First-principles data

1. antimonselite (Sb₂Se₃): HSE06 calculated least direct gap 0.89 eV, calculated band gap with spin-orbit coupling 0.82 eV, calculated least direct gap with spin-orbit coupling 0.82 eV [lab value: smallest direct gap = 1.17 eV (orthorhombic, 298 K), band gap = 1.2 eV (orthorhombic, 0 K, approximate)]
2. In2SnS4 [Pnma]: HSE06 calculated least direct gap 1.34 eV, calculated band gap with spin-orbit coupling 1.34 eV, calculated least direct gap with spin-orbit coupling 1.34 eV
3. triclinic K₂Zn(NH₂)₄ [P-1]: HSE06 calculated least direct gap 3.53 eV, calculated band gap with spin-orbit coupling 3.53 eV
4. monoclinic Tl₂PuS₃ [P2₁/m]: r2SCAN+rVV10 calculated least direct gap 0.50 eV, calculated band gap with spin-orbit coupling 0.30 eV
5. monoclinic TlBiP₂S₇ [P2₁/c]: HSE06 calculated least direct gap 3.09 eV, calculated band gap with spin-orbit coupling 2.31 eV, calculated least direct gap with spin-orbit coupling 2.31 eV
6. triclinic CdZn₂(BO₃)₂ [P1]: HSE06 calculated least direct gap 4.08 eV, calculated band gap with spin-orbit coupling 4.08 eV
7. rhombohedral Ag₂MnSnBr₆ [R-3]: HSE06 calculated least direct gap 3.44 eV, calculated band gap with spin-orbit coupling 3.36 eV
8. monoclinic RbAuPSeS₂ [C2/m]: HSE06 calculated least direct gap 2.32 eV, calculated band gap with spin-orbit coupling 2.21 eV, calculated least direct gap with spin-orbit coupling 2.24 eV
9. Na3TaS4 [Fdd2]: HSE06 calculated least direct gap 3.62 eV, calculated band gap with spin-orbit coupling 3.61 eV, calculated least direct gap with spin-orbit coupling 3.61 eV
10. monoclinic Li₄MgSeO₆ [C2]: HSE06 calculated least direct gap 4.99 eV, calculated band gap with spin-orbit coupling 4.68 eV
11. monoclinic AuAsF₆ [C2/c]: HSE06 calculated least direct gap 3.52 eV, calculated band gap with spin-orbit coupling 3.13 eV, calculated least direct gap with spin-orbit coupling 3.25 eV
12. rhombohedral PaOSeCl [R3m]: HSE06 calculated least direct gap 2.41 eV, calculated band gap with spin-orbit coupling 1.80 eV, calculated least direct gap with spin-orbit coupling 2.14 eV